Computed values

- Zr substituting for Cu at the (211) twin boundary in θ-CuAl2, substituting on the most compressed Cu site, one solute atom per 0.74 nm²: r2SCAN (remark: not checked against measurements; a lower, rearranged form isn't counted; the solute relaxes over 1 Å off that site) bulk-to-segregation-site energy difference for the solute, substitutional in bulk CuAl2 as reference (negative = exothermic segregation) -1.16 eV